Computed values

BiPt<sub>2</sub>SbAs<sub>2</sub> [P2<sub>1</sub>] / hybrid DFT (HSE06) (remark: doubtful: it includes the strain energy of another functional's geometry) / energy of mixing from PtSbAs and PtBiAs in the P213 structure: 7.900 meV/atom